Simulation summary

A neutral Al vacancy in BaAlBO3F2 [P63/m] (48-atom cell) was studied in DD-r2SCANH, where its theoretical energy gap between occupied and unoccupied states equals 5.159 eV, its total spin moment m_s of the cell equals 3 μ_B and its largest on-site spin moment equals 0.635 μ_B.
Within r2SCAN meta-GGA, the point defect Va_Al^0 (site 1 of 4) in Al3P2As [P-4m2, No. 115] (48-atom cell) is found to have a theoretical energy gap between occupied and unoccupied states of 0.000 eV.
Ti4AlN3 [P63/mmc] was studied in HSEsol, where its theoretical energy gap between occupied and unoccupied states equals 0.000 eV.
Within DFT-LDA, the point defect Rh_Zn in cubic spinel zinc gallium oxide (12.5% Rh) is found to have a theoretical energy gap between occupied and unoccupied states of 0.804 eV.
The point defect Cl_Se in Cd2HgSeTe2 [Cm, No. 8] (1 in 6) was studied in optPBE-vdW, where its theoretical energy gap between occupied and unoccupied states equals 0.000 eV.
The point defect P_Hg in stannite-type Cu2HgGeS4 (1 in 4) was studied in TM (remark: doubtful: the moment doesn't fit the electron count, so bands are partly filled on this k-mesh), where its theoretical energy gap between occupied and unoccupied states equals 0.000 eV.
Within r2SCAN meta-GGA, Pb4AsSbBr2 [P2/m, No. 10] is found to have a theoretical energy gap between occupied and unoccupied states of 0.000 eV.
Within OFR2, the point defect In_Sn (9-fold site) in Sr3Ga2Sn3 [P21/m, No. 11] (1 in 12) is found to have a theoretical energy gap between occupied and unoccupied states of 0.000 eV.
The point defect As_Ni^0 in Zr3Ni4Sb2As2 [Fmm2, No. 42] (33-atom cell) was studied in HSE06 hybrid DFT, where its theoretical energy gap between occupied and unoccupied states equals 0.000 eV.
Within HSE06 hybrid DFT, In3Al2As2Sb3 [R3m] is found to have a theoretical energy gap between occupied and unoccupied states of 0.110 eV.
Within HSE06 hybrid DFT, the point defect Ga_P^0 (site 2 of 6) in Ga7P6Sb [R3m, No. 160] (42-atom cell) is found to have a theoretical energy gap between occupied and unoccupied states of 0.000 eV.
The point defect S_Br in zinc-blende lithium bromide (1 in 27) was studied in DD-r2SCANH, where its theoretical energy gap between occupied and unoccupied states equals 4.120 eV, its total spin moment m_s of the cell equals 1 μ_B and its largest on-site spin moment equals 0.511 μ_B.
The point defect Ga_Zr in zirconium trisulphide [P21/m, No. 11] (1 in 8) was studied in DSH, where its theoretical energy gap between occupied and unoccupied states equals 1.098 eV, its total spin moment m_s of the cell equals 1 μ_B and its largest on-site spin moment equals 0.154 μ_B.
Neutral interstitial vanadium in MgMnVP2O8F2 [P-1, No. 2] (30-atom cell) was studied in HSE06 hybrid DFT, where its theoretical energy gap between occupied and unoccupied states equals 1.681 eV, its total spin moment m_s of the cell equals 17 μ_B and its largest on-site spin moment equals 4.601 μ_B.
Within HSE06 hybrid DFT, Ge substituting for Al (next to 3 P and 1 Sb) in Al5PAsSb3 [R3m] (1 in 20) is found to have a theoretical energy gap between occupied and unoccupied states of 0.000 eV.
The point defect Va_Se^0 (site 3 of 3) in HfPt4S4Se6 [C2/m, No. 12] (30-atom cell) was studied in vdW-DF-C09, where its theoretical energy gap between occupied and unoccupied states equals 0.100 eV.
Within GLLB-SC, the point defect Va_S^0 in Rb4SSe [R-3m, No. 166] (24-atom cell) is found to have a theoretical energy gap between occupied and unoccupied states of 2.110 eV.
Within HSE06 hybrid DFT, the point defect Sb_Se (site 1 of 2) in Hg7Se2Te5 [Cm, No. 8] (1 in 6) is found to have a theoretical energy gap between occupied and unoccupied states of 0.000 eV.
BaGaAl [P4/nmm, No. 129] was studied in r2SCAN+SOC, where its theoretical energy gap between occupied and unoccupied states equals 0.000 eV.
Cd substituting for In (next to 4 As) in In3Ga4P3As4 [R3m] (1 in 9) was studied in rMS-RPBEl, where its theoretical energy gap between occupied and unoccupied states equals 0.000 eV.
The point defect O_i^0 in In4Al3Sb7 [Cm, No. 8] (42-atom cell) was studied in SCAN+rVV10, where its theoretical energy gap between occupied and unoccupied states equals 0.167 eV.
The point defect Ru_Ga in In3GaP4 [Pm, No. 6] (1 in 4) was studied in r2SCAN meta-GGA, where its theoretical energy gap between occupied and unoccupied states equals 0.000 eV.
Within r2SCAN+D3(BJ), Pt5S4Se6 [P3m1, No. 156] is found to have a theoretical energy gap between occupied and unoccupied states of 0.097 eV.
Within GFN1-xTB (tight binding), the point defect Ga_Ge in GeSi5 [Pmn21, No. 31] (1 in 4) is found to have a theoretical energy gap between occupied and unoccupied states of 0.000 eV.